crystal  symmetry  system  theory  remark  result
GeO2 on Ge(001)  -  Ge atom (bonded to 4 Ge at 2.43 to 2.48 Å; 3.3 Å from the defect's centre; 5.0 Å into the Ge from the interface) at interstitial H (charge +1; 7.3 Å into the Ge from the interface) in a stack  HSE06 ΔSCF  atoms' shifts narrowly missed their lab check; one small model of the interface  Ge 2p CLS vs. the same atom with the defect absent 0.36 eV
cubic Y2O3  Ia-3, no. 206  N-Ge pair (NO–GeY), charge 0, on the Y site with 6 O at 2.25 to 2.33 Å, atom: Ge with 1 N at 1.83 Å and 3 O at 1.86 to 1.88 Å, part of the defect  HSE06 ΔSCF on r2SCAN geometries  such values missed their lab check  ΔE_B(Ge 2p) relative to Ge_Y (q = +1) -1.03 eV